TlScF₆ (R-3), under uniaxial strain of +2.4% in the [0001] direction | r2SCAN | strain energy 0.888 meV atom⁻¹ | uniaxial stress (tension positive) 0.838 GPa
zinc-blende CdS (F-43m), +0.75% uniaxial strain along [111] | QSGW | theoretical minimum vertical band gap 2.615 eV [measured: unstrained CdS (sphalerite, F-43m): band gap = 2.42 eV (298 K)]
GeSe (R-3m) | BEEF-vdW (remark: doubtful: it relaxed to a cell whose proportions differ from the given one's by over 8%) | wavenumber of the lowest-lying optical phonon at the Brillouin zone centre (negative if imaginary) 46.63 cm^-1
AgCuGa2Se4 (I-4), at 4 GPa | HSE06 | volume 22.3 Å³/atom
Sr₂Au₃Ge (R-3m), (0001) plane strained biaxially by +1.5%, remaining dimensions unchanged | PBEsol (remark: without LO-TO splitting) | maximum zone-center phonon frequency (no LO-TO splitting) 145 cm^-1
TiCo₃Al₂ (P4/mmm) | r2SCAN | N(E) within ~0.2 eV of EF 0.380 states/eV per atom | spin polarization near the Fermi level 63.80 % | maximum atom-resolved spin moment 0.771 μ_B
CdHg4Se2Te3 (I-4m2) | PBEsol | enthalpy of formation -0.20 eV atom⁻¹
ordered GeS₀.₈Te₀.₂ (C2/m) | r2SCAN | enthalpy of formation -0.10 eV atom⁻¹
VFeRhPt (Pmmm), under uniaxial strain of +1% in the [001] direction | PBEsol (remark: doubtful) | magnetic moment 0.43 μB/atom
BaReN₃ (Cmcm) | SevenNet-l3i5 (machine-learned potential) | GH 27.58 GPa | Young's modulus E in the Hill approximation 73.44 GPa | isotropic Poisson ratio (VRH) 0.332 | polycrystalline longitudinal elastic wave velocity vl 3.864 km/s | aggregate shear-wave velocity VS 1.940 km/s | θD from the mean sound velocity 254.1 K
Ta6CN5 (R32) | PET-OMat-S (machine-learned potential) | GH 214.9 GPa | Young's modulus E in the Hill approximation 530.9 GPa | C11 618.4 GPa | C12 182.5 GPa | C13 158.5 GPa | C33 783.2 GPa
TiMo₂Ga (P4/mmm) | vdW-DF-cx (remark: doubtful) | average vF 5.098 10⁵ m/s
β-MoGe₂ | r2SCAN (remark: without LO-TO splitting) | maximum zone-center phonon frequency (no LO-TO splitting) 265 cm^-1
BaSnSeTe (Pmm2) | HSEsol | theoretical minimum vertical band gap 0.998 eV
Pt3Au2Cu (P-3m1), -1.5% uniaxial strain along [1-100], other dimensions held | r2SCAN | wavenumber of the lowest-lying optical phonon at the Brillouin zone centre (negative if imaginary) 26.93 cm^-1
ordered Si₀.₅Ge₀.₃₇₅Sn₀.₁₂₅ (Pm) | PET-OMat-S (machine-learned potential) (remark: without LO-TO splitting) | maximum zone-center phonon frequency (no LO-TO splitting) 459 cm^-1
HfVS₂Se₂ (P2/m) | r2SCAN+D3(BJ) | magnetic moment 0.18 μB/atom
In₃SiCN₃ (Pm) | r2SCAN | ⟨dNN⟩ (In site, 4-fold coordination) 2.171 Å
CuHg₂AlTe₄ (Cm) | PBEsol | wavenumber of the lowest-lying optical phonon at the Brillouin zone centre (negative if imaginary) 18.50 cm^-1
D022 TaPt3 (I4/mmm) | PBEsol (remark: without LO-TO splitting) | maximum zone-center phonon frequency (no LO-TO splitting) 171 cm^-1
ordered In₀.₄Al₀.₆As₀.₄Sb₀.₆ (R3m), -4.5% biaxial strain parallel to (0001) | PBEsol | wavenumber of the lowest-lying optical phonon at the Brillouin zone centre (negative if imaginary) 30.80 cm^-1
ordered ZnSe₀.₂₅S₀.₅Te₀.₂₅ (Cm), under uniaxial strain of +3.6% in the [100] direction | PBEsol (remark: without LO-TO splitting) | maximum zone-center phonon frequency (no LO-TO splitting) 288 cm^-1
Mg₃Zn₃GeO₈ (C2/m) | r2SCAN+D3(BJ) | wavenumber of the lowest-lying optical phonon at the Brillouin zone centre (negative if imaginary) 95.78 cm^-1 | mean high-frequency relative permittivity 3.561 | direction-averaged n(0) 1.887
NaAcPb₂Se₄ (I4/mmm) | r2SCAN | enthalpy of formation -1.36 eV atom⁻¹